cubic PdMoNbZr in F4̄3m by HSE06 => enthalpy of formation -0.2 eV per atom
rhombohedral ordered In₀.₄Al₀.₆P in R3̄m by LDA (remark: doubtful: it includes the strain energy of another functional's geometry) => enthalpy of formation -0.2 eV per atom
Li2AlF5 in P4/mmm by PET-MAD-S 1.6+D3(BJ) (machine-learned potential) => enthalpy of formation -3.3 eV per atom
monoclinic ordered SrZr₀.₅Ti₀.₅O₃ in Pm by PBEsol => enthalpy of formation -3.2 eV per atom
Ta2Zr4C3 in P3m1 by r2SCAN-L (remark: doubtful: it includes the strain energy of another functional's geometry) => enthalpy of formation -0.6 eV per atom
monoclinic ZrHf₂Se₅Te in Cm by HSE06+D3(BJ) (remark: doubtful: it includes the strain energy of another functional's geometry) => enthalpy of formation -1.4 eV per atom
rhombohedral HfLu₂MgO₆ in R3̄ by WC (remark: doubtful: it includes the strain energy of another functional's geometry) => enthalpy of formation -3.4 eV per atom
orthorhombic TiTeS₂ in Pmn2₁ by HSE06+D3(BJ) => enthalpy of formation -1.1 eV per atom
cubic ZnIrFeTi in F4̄3m by r2SCAN (remark: doubtful) => enthalpy of formation -0.4 eV per atom
cubic ordered In₀.₂₅Ga₀.₇₅Sb in P4̄3m by PET-OMat-S+D3(BJ) (machine-learned potential) => enthalpy of formation -0.1 eV per atom
PtCu2In in P4/mmm by PBEsol => enthalpy of formation -0.2 eV per atom
monoclinic ordered Sn₀.₃₇₅Ge₀.₆₂₅ in Cm by r2SCAN => enthalpy of formation 0.1 eV per atom
orthorhombic SnZr₂ in Cmmm by r2SCAN => enthalpy of formation -0.5 eV per atom
tetragonal MnK₂H₅ in P4/mmm by r2SCAN (remark: not the ground state; doubtful: it relaxed to a cell whose proportions differ from the given one's by over 8%) => enthalpy of formation -0.2 eV per atom
TaCoAl5 in P4/mmm by r2SCAN => enthalpy of formation -0.3 eV per atom
tetragonal Al₄La in I4/mmm by LDA => enthalpy of formation -0.4 eV per atom; vs lab value: Al4La (β'): formation enthalpy = -176 kJ/mol
orthorhombic Rh₂Re in Immm by r2SCAN-L => enthalpy of formation -0.1 eV per atom
tetragonal Ti₂AgAs₃ in P4̄m2 by r2SCAN => enthalpy of formation -0.5 eV per atom
tetragonal RhAlMo₂ in P4/mmm by HSE06 (remark: doubtful: it includes the strain energy of another functional's geometry) => enthalpy of formation -0.3 eV per atom
monoclinic Al₄GaP₂N₃ in C2 by r2SCAN => enthalpy of formation -0.9 eV per atom
tetragonal AlGa₂PSb₂ in I4̄m2 by OFR2 => enthalpy of formation 0.1 eV per atom
Ba6SrMg2Ca3 in Imm2 by HSE06 => enthalpy of formation 0.0 eV per atom
monoclinic BiAg₃Se₄ in C2/m by AM05 => enthalpy of formation -0.1 eV per atom
rhombohedral Ga₂Mg in R3̄m by LDA => enthalpy of formation 0.0 eV per atom; vs lab value: Ga2Mg (phase not stated): formation enthalpy = -27.72 kJ/mol, or -0.09575 eV/atom (derived from measured fusion and liquid mixing enthalpies, fusion and mixing calorimetry)